Simulation summary

compound & symmetry & theory & result \\
\hline
Ag$_{3}$RbSe$_{2}$ & C2/m & r2SCAN meta-GGA & bulk-to-shear modulus ratio 2.66; speed of longitudinal sound waves 2.80 km s⁻¹; speed of sound (transverse waves) 1.40 km s⁻¹; average elastic wave velocity v$_{m}$ 1.57 km s⁻¹; Debye temperature (Θ$_{D}$) 160 K; minimal lattice thermal conductivity (k$_{min}$) 0.36 W m-1 K-1 \\
Gd$_{4}$Mo$_{4}$O$_{11}$ & Pbam & r²SCAN+U & band-gap shift per unit pressure -6.2 meV/GPa; computed hydrostatic deformation potential of the gap (dE_g/dlnV) 0.81 eV; fractional change in magnetic moment per fractional change in volume 0.38; bulk modulus (K) 132 GPa \\
AlCo$_{5}$ & Cmmm & r2SCAN meta-GGA & bare plasma frequency ω$_{pl}$ 5.70 eV; root-mean-square Fermi velocity 4.88 ×10⁵ m/s; ρλ 9.17 ×10⁻¹⁶ Ω m²; plasma frequency along the direction where it is lowest 5.25 eV; largest intraband plasma frequency 6.28 eV; electrical resistivity times electron mean free path (ρ·λ) for transport along the best axis 7.58 ×10⁻¹⁶ Ω m² \\
La2IrAu3Ga4 & P-4m2 & r2SCAN meta-GGA & enthalpy of formation -0.74 eV/atom \\